Computed values

Compound & Space group & System & Theory & Remark & Substitution energy [eV] \\
\hline
MgHg2Te3 & Imm2 & Ga substituting for Mg, 1 in 5 & BEEF-vdW & doubtful: it includes the strain energy of another functional's geometry & 1.3 \\
Hf$_{2}$Zr$_{2}$NbN$_{5}$ & C2 & W atom occupying a Zr lattice site (site 1 of 2), substituted fraction x = 1/6 & PET-OMat-S (machine-learned potential) & - & 3.5 \\
WCo$_{4}$Al & P-3m1 & Mn atom occupying a Co lattice site (site 2 of 3), substituted fraction x = 1/24 & PBEsol & doubtful & -0.3 \\
RuFeRhGa & F-43m & Ag atom occupying a Ru lattice site, substituted fraction x = 1/8 & PET-OMat-S (machine-learned potential) & - & 0.8 \\
TlBC4N4 & C2/c & Si substituting for C, 1 in 16 & GAM & doubtful: it includes the strain energy of another functional's geometry & 2.1 \\
tellurium trioxide (TeO$_{3}$) & - & Cl atom occupying an O lattice site in a sheet, substituted fraction x = 1/24 & PBEsol & - & 1.6 \\
2H-tungsten diselenide & P6$_{3}$/mmc & Ce atom occupying a W lattice site, substituted fraction x = 1/8 & r2SCAN+D3(BJ) & doubtful & 0.2 \\
MgYGe & I4/mmm & Sb substituting for Ge, 1 in 10 & TM & doubtful: it includes the strain energy of another functional's geometry & -0.4 \\
BaAg$_{2}$SnSe$_{3}$Te & P1 & Fe atom occupying a Sn lattice site, substituted fraction x = 1/4 & r2SCAN & doubtful & 0.8 \\
D03 Fe3Ga & Fm-3m & Os substituting for Fe (next to 8 Fe), 1 in 24 & PET-OMat-S (machine-learned potential) & - & 0.9 \\
In$_{4}$Ga$_{4}$SeTe$_{7}$ & Pm & Ge atom occupying a Ga lattice site (site 2 of 4), substituted fraction x = 1/8 & HSE06+D3(BJ) & doubtful: it includes the strain energy of another functional's geometry & 1.5 \\
wurtzite zinc selenide & P6$_{3}$mc & Zr atom occupying a Zn lattice site, substituted fraction x = 1/24 & r2SCAN-L & doubtful: it includes the strain energy of another functional's geometry & 0.9 \\